Computed values

Compound; Space group; Case; Theory; Surface energy γ [J/m2]
Ir2SrGe2(001) surface; I4/mmm, No. 139; another cut; r²SCAN+rVV10; 1.23